## amorphous In-Zn oxide (In:Zn = 2:1), In atom (bonded to 6 O at 2.10 to 2.50 Å), defect-free, quenched sample 5
LAK on r2SCAN geometries results
remark: such values missed their lab check, which had only other elements; a learned potential made the glass
QCC C_Q for In-115: -223 MHz

## amorphous In-Ga-O with In:Ga = 1:1, In atom (bonded to 5 O; to 6 O without the defect; 3.99 Å from the defect) at interstitial H (charge -1; as a hydroxyl; nearest metals Ga at 2.6 Å, In at 2.6 Å, In at 2.6 Å, Ga at 3.1 Å and In at 3.2 Å)
HSE06 on r2SCAN geometries results
remark: such values missed their lab check, which had only other elements; a learned potential made the glass; it may ionize in a larger cell; metals trap two of the electrons, and in HSE06 such forms are almost never as stable as charge +1; includes a lasting rearrangement of the glass
QCC C_Q for In-115: 306 MHz

## amorphous In-Ga-Zn oxide (In:Ga:Zn = 2:1:2), In atom (bonded to 6 O; 3.66 Å from the defect) at an O vacancy holding one H (charge +1; as H on metal; the missing O was bonded to 1 Ga and 3 Zn; nearest metals Zn at 2.0 Å, Zn at 2.2 Å, Ga at 2.3 Å, Zn at 2.7 Å and Zn at 3.3 Å)
LAK on r2SCAN geometries results
remark: such values missed their lab check, which had only other elements; a learned potential made the glass
QCC C_Q for In-115: 193 MHz

## amorphous In-Ga-O with In:Ga = 1:2, In atom (neighbours O at 2.12, 2.12, 2.15, 2.20, 2.23 and 2.38 Å; nearest metal Ga at 3.07 Å; 2.59 Å from the defect) at interstitial H (charge +1; as a hydroxyl; nearest metals Ga at 2.4 Å, Ga at 2.5 Å, In at 2.6 Å, Ga at 2.9 Å and In at 3.3 Å)
HSE06 on r2SCAN geometries results
remark: such values missed their lab check, which had only other elements; a learned potential made the glass; includes a lasting rearrangement of the glass
QCC C_Q for In-115: 189 MHz
quadrupolar asymmetry parameter ηQ: 0.72

## amorphous mixed oxide of indium, gallium and zinc in the atomic proportions 4:1:1, In atom (bonded to 6 O; 3.71 Å from the defect) at an O vacancy holding one H (charge -1; as H on metal; the missing O was bonded to 2 In, 1 Ga and 1 Zn; nearest metals Zn at 2.0 Å, In at 2.2 Å, In at 2.3 Å, Ga at 2.5 Å and Ga at 3.3 Å)
LAK on r2SCAN geometries results
remark: such values missed their lab check, which had only other elements; a learned potential made the glass; it may ionize in a larger cell; metals trap two of the electrons, and in HSE06 such forms are almost never as stable as charge +1
QCC C_Q for In-115: 164 MHz

## amorphous InGaZnO₄ cooled from the melt at 270 K/ps, In atom (bonded to 6 O; 3.85 Å from the defect) at an O vacancy with one H 4.6 Å away (charge +1; as H on metal; the missing O was bonded to 1 In and 3 Zn; the metals nearest to the vacant site are Zn at 1.9 Å, Zn at 2.3 Å, In at 2.6 Å, Zn at 2.9 Å and Ga at 3.2 Å)
HSE06 on r2SCAN geometries results
remark: such values missed their lab check, which had only other elements; a learned potential made the glass; includes a lasting rearrangement of the glass
QCC C_Q for In-115: 267 MHz

## amorphous In-Ga-Zn oxide (In:Ga:Zn = 3:2:1), In atom (bonded to 6 O; 2.56 Å from the defect) at interstitial H (charge -1; as a hydroxyl; nearest metals In at 2.6 Å, Ga at 2.6 Å, In at 2.6 Å, In at 2.6 Å and Ga at 2.9 Å)
r²SCAN results
remark: such values missed their lab check, which had only other elements; a learned potential made the glass; it may ionize in a larger cell; metals trap two of the electrons, and in HSE06 such forms are almost never as stable as charge +1
QCC C_Q for In-115: 234 MHz
quadrupolar asymmetry parameter ηQ: 0.13

## amorphous mixed oxide of indium, gallium and zinc in the atomic proportions 10:1:1, In atom (bonded to 5 O at 2.04 to 2.32 Å), quenched sample no. 6, free of defects
r2SCAN with semicore states results
remark: such values missed their lab check, which had only other elements; a learned potential made the glass
QCC C_Q for In-115: -203 MHz

## amorphous In-Ga-O with In:Ga = 3:1, In atom (bonded to 6 O; 3.29 Å from the defect) at interstitial H (charge -1; as H on metal; nearest metals In at 1.8 Å, In at 2.0 Å, Ga at 2.9 Å, In at 3.1 Å and In at 3.3 Å)
HSE06 on r2SCAN geometries results
remark: such values missed their lab check, which had only other elements; a learned potential made the glass; usually not the lowest form at this charge; the sign means little, as η is near 1
QCC C_Q for In-115: 255 MHz

## amorphous In-Zn-O with In:Zn = 1:1, In atom (bonded to 6 O; 3.60 Å from the defect) at an O vacancy holding two H (charge 0; as two H on metals; the missing O was bonded to 2 In and 2 Zn; nearest metals Zn at 2.0 Å, In at 2.1 Å, Zn at 2.5 Å, In at 2.7 Å and In at 3.4 Å)
r²SCAN results
remark: such values missed their lab check, which had only other elements; a learned potential made the glass; the structure isn't a minimum in HSE06
QCC C_Q for In-115: 205 MHz
quadrupolar asymmetry parameter ηQ: 0.39

## amorphous mixed oxide of indium, gallium and zinc in the atomic proportions 2:1:3, In atom (bonded to 5 O; 3.20 Å from the defect) at an O vacancy holding two H (charge 0; as two H on metals; the missing O was bonded to 1 Ga and 3 Zn; nearest metals Zn at 1.9 Å, Zn at 2.0 Å, Zn at 2.5 Å, Ga at 3.2 Å and Zn at 3.3 Å)
LAK on r2SCAN geometries results
remark: such values missed their lab check, which had only other elements; a learned potential made the glass; the sign means little, as η is near 1
QCC C_Q for In-115: -126 MHz

## amorphous mixed oxide of indium, gallium and zinc in the atomic proportions 3:1:2, In atom (bonded to 6 O; to 5 O without the defect; 3.88 Å from the defect) at an O vacancy (charge 0; the missing O was bonded to 4 In; nearest metals In at 2.0 Å, In at 2.1 Å, In at 2.2 Å, In at 2.6 Å and Ga at 3.5 Å)
r²SCAN results
remark: such values missed their lab check, which had only other elements; a learned potential made the glass; includes a lasting rearrangement of the glass
QCC C_Q for In-115: -182 MHz
quadrupolar asymmetry parameter ηQ: 0.89